Computed values

Calculations on Ti3W4 (space group R-3m) with EAM (force field) yield a B0 of 184 GPa.